## BaPd6TiSe2S6 (space group R-3)
r²SCAN results
remark: the magnetic order is undecided
net magnetic moment: 0.00 μB per atom